{"compound": "the transition state of the gas-phase ligand exchange Ir(acac)3 + BH3 → IrH(acac)2 + BH2OC(CH3)(CHC(CH3)(O))", "system": "singlet path, step 1 of 2; acac: acetylacetonate", "method": "ωB97X-D3(BJ)", "B-O bond distance (bond that forms during the reaction) [angstrom]": 1.56, "boron-oxygen bond order from Mayer analysis for the bond that the reaction forms": 0.65}
{"compound": "second transition state in the aqueous cleavage of the B-O bond of BF2-OSi(OH)3 (a cluster model of borosilicate glass) by F⁻ with NH4⁺", "system": "3 further explicit waters, etchant at 1 mol/L, its parts already together, associative path; at this point: B-F forms, B-O breaks and H transfer", "method": "B3LYP-D4/C-PCM", "B–O distance to the leaving group [angstrom]": 2.569, "imaginary-mode frequency νi (magnitude) [1/cm]": 43}